First-principles data

r²SCAN+SOC run on NbGdO₄ (C2/c) finished: maximum site-projected spin moment = 6.698 Bohr magnetons, maximum absolute site-resolved orbital moment m_orb = 0.007 Bohr magnetons
HLE16 run on Sc2CrSbO8 (Cmmm) finished: maximum site-projected spin moment = 2.242 Bohr magnetons